{"compound": "C on Si's site near the interface of nitrided SiO2 on the polar faces of 4H-SiC", "system": "0.7 Å into the 4H-SiC from interface 1, the Si face, (0001), of 4H-SiC against nitrided SiO2, at a site bonded to 3 C + 1 N", "method": "HSE06", "remark": "one site in one model; this method missed its lab check", "isotropic C-13 hyperfine coupling of the atom with the most spin (charge state +1) [MHz]": 101.1}